DFT results

Fr₂(HF₂)F₂ [P4/mmm] was studied in HSE06, where its computed band gap equals 4.30 eV.
Li4Co3O7 [P-1] was studied in r2SCAN+U, where its computed band gap equals 1.33 eV.
FrPH [P1] was studied in r2SCAN+rVV10, where its computed band gap equals 1.83 eV.
Within r2SCAN, ScRuPdAl [P4mm] is found to have a computed band gap of 0.00 eV.